Task: estimate the r2SCAN meta-GGA result for Ga₅Mo (space group R3̄c, rhombohedral).
Answer: Mo 4d projected DOS at the Fermi level (states/eV per Mo atom) 0.49, Ga 4s projected DOS at the Fermi level (states/eV per Ga atom) 0.053 and Ga 4p projected DOS at the Fermi level (states/eV per Ga atom) 0.099